Calculated properties

Formula	Space group	Method	Remark	Energy of mixing from TaV2SnS8 and TaTi2SnS8 in the P2/m structure [meV/atom]
TaTiVSnS8	P2/m	LDA	doubtful: it includes the strain energy of another functional's geometry	11.03